At the HSE level, HgCdTl4Si2Te8 (P-42m) shows a crystal density of 7.001 g/cm^3, a mean nearest-neighbor separation of 2.828 Å, a unit-cell parameter a of 8.567 Å, a c-axis lattice parameter of 7.134 Å, a mean interatomic distance between mercury and its 4 nearest neighbouring atoms of 2.868 Å and a mean interatomic distance between cadmium and its 4 nearest neighbouring atoms of 2.866 Å. According to HSE, P incorporated on the Si sublattice (P_Si) (site 3 of 3) in Sn3Si5 (Fmm2) (substituted fraction x = 1/20) has a theoretical widest band gap in the vicinity of the Fermi level of 0.442 eV and a theoretical energy of the lowest unoccupied state relative to the highest occupied state of 0.000 eV. According to HSE, a (010) thin film of Sn2SrSe3 (film thickness ~11 Å, plane indexed on the ordered lattice, S replacing the outermost Se atoms) has a CBM depth below vacuum of 3.11 eV. According to r²SCAN+SOC, a neutral Bi antisite on the Ag site (Bi_Ag) in BiAg2SrF8 (P-1) (simulation box of 36 atoms) has an average DOS within approximately ±0.4 eV of the Fermi level of 0.471 states/eV per atom. According to r²SCAN+rVV10, a neutral Te monovacancy (v_Te) (next to 2 Cr, 1 In and 1 V) in VCr3InTe8 (R3m) (pure-element reservoirs, 26-atom supercell) (remark: doubtful: it includes the strain energy of another functional's geometry) has an E_f of 1.91 eV. At the HSE06+D3(BJ) level, a two-dimensional crystal of Au2SnF8 (P-1) (1L) shows a theoretical minimum direct band gap of 3.414 eV and a harmonic mean of the directional hole effective masses of 5.641 mₑ. At the r²SCAN level, Au substituting for Ir in CaIr4Zn8 (I4/mmm) (25% Au) shows an average DOS within approximately ±0.4 eV of the Fermi level of 0.348 states/eV per atom. According to r²SCAN, the BiZrY(100) surface (I4/mmm) (8.5 Å slab) has a surface energy of 1.29 J/m^2. According to r²SCAN+rVV10+SOC, Zr incorporated on the Ca sublattice (Zr_Ca) in Zn3RuCa2 (R-3m) (substituted fraction x = 1/8) has an average DOS within approximately ±0.4 eV of the Fermi level of 0.504 states/eV per atom. At the r²SCAN level, the MgCa2S3(10-10) surface (P-3m1) (10.1 Å slab) shows a VBM depth below vacuum of 5.29 eV. At the r²SCAN level, the (101) surface of Nb3Si2 (P4/mbm) (9.3 Å film) shows a surface energy of 2.57 J/m^2. According to r²SCAN, the (100) surface of BeP2 (beryllium diphosphide) (P21/c) (7.9 Å slab) has a surface energy of 0.79 J/m^2.